We ran a constant relaxation time in r2SCAN with spin-orbit coupling on BaMg2P2 (P-3m1, no. 164) (temperature: 600, doping: 21) and found that its n-type Seebeck coefficient S (CRTA, n = 10²¹ cm⁻³, T = 600 K) is -80 μV/K and its Seebeck coefficient at 600 K and a hole concentration of 10²¹ cm⁻³ in the constant relaxation time approximation is 125 μV/K.
We ran a constant relaxation time in r2SCAN with spin-orbit coupling on RbNbBr6 (I-4, no. 82) (temperature: 600, doping: 21) and found that its n-type Seebeck coefficient S (CRTA, n = 10²¹ cm⁻³, T = 600 K) is -172 μV/K and its Seebeck coefficient at 600 K and a hole concentration of 10²¹ cm⁻³ in the constant relaxation time approximation is 179 μV/K.
We ran a constant relaxation time in r2SCAN on RbTaCl6 (F-43m, no. 216) (temperature: 600, doping: 21) and found that its n-type Seebeck coefficient S (CRTA, n = 10²¹ cm⁻³, T = 600 K) is -196 μV/K and its Seebeck coefficient at 600 K and a hole concentration of 10²¹ cm⁻³ in the constant relaxation time approximation is 199 μV/K.
We ran Boltzmann transport at a constant relaxation time (r2SCAN's bands fitted to HSE06's, with spin-orbit coupling) on Cs2Ni3S4 (Fddd, no. 70) (temperature: 600, bands: hse06, doping: 21) and found that its n-type Seebeck coefficient S (CRTA, n = 10²¹ cm⁻³, T = 600 K) is -143 μV/K, its electron conductivity effective mass at n = 10²¹ cm⁻³ and 600 K is 1.53 m_e, its electron complexity factor at 600 K and n = 10²¹ cm⁻³ is 2.5, its n-type PF_max (600 K, τ = 10 fs) is 40.0 μW/(cm K²), its maximum n-type power factor along the best axis at 600 K (τ = 10 fs) is 55.8 μW/(cm K²) and its peak σS² along the most favorable axis relative to σS² along the least favorable axis at equal n-type doping (600 K) is 6.1.
When Ba2AlNbO6 (Fm-3m, no. 225) (temperature: 600, doping: 21) is calculated with a constant relaxation time in r2SCAN with spin-orbit coupling, the n-type Seebeck coefficient S (CRTA, n = 10²¹ cm⁻³, T = 600 K) is -192 μV/K and the Seebeck coefficient at 600 K and a hole concentration of 10²¹ cm⁻³ in the constant relaxation time approximation is 227 μV/K.
We ran Boltzmann transport at a constant relaxation time (r2SCAN's bands fitted to HSE06's, with spin-orbit coupling) on Rb2Pd3S4 (Fmmm, no. 69) (temperature: 600, bands: hse06, doping: 21) and found that its n-type Seebeck coefficient S (CRTA, n = 10²¹ cm⁻³, T = 600 K) is -124 μV/K, its electron conductivity effective mass at n = 10²¹ cm⁻³ and 600 K is 1.24 m_e, its electron complexity factor at 600 K and n = 10²¹ cm⁻³ is 2.6, its n-type PF_max (600 K, τ = 10 fs) is 38.8 μW/(cm K²), its maximum n-type power factor along the best axis at 600 K (τ = 10 fs) is 42.6 μW/(cm K²) and its peak σS² along the most favorable axis relative to σS² along the least favorable axis at equal n-type doping (600 K) is 1.2.
We ran a constant relaxation time in r2SCAN with spin-orbit coupling on KSe (Immm, no. 71) (temperature: 600, doping: 21) and found that its n-type Seebeck coefficient S (CRTA, n = 10²¹ cm⁻³, T = 600 K) is -109 μV/K and its Seebeck coefficient at 600 K and a hole concentration of 10²¹ cm⁻³ in the constant relaxation time approximation is 107 μV/K.
We ran a constant relaxation time in r2SCAN with spin-orbit coupling on NaLi3TiSe4 (P-43m, no. 215) (temperature: 600, doping: 21) and found that its n-type Seebeck coefficient S (CRTA, n = 10²¹ cm⁻³, T = 600 K) is -186 μV/K and its Seebeck coefficient at 600 K and a hole concentration of 10²¹ cm⁻³ in the constant relaxation time approximation is 159 μV/K.